Task: estimate the DFT-PBEsol result for Zr substituting for Hf at the (101) twin boundary in monoclinic HfO2 (charge 0, one solute atom per 0.82 nm²) (remark: not checked against measurements).
Answer: segregation energy at the most stable site, relative to a substitutional site in bulk HfO$_{2}$ (negative = favorable segregation) -0.04 eV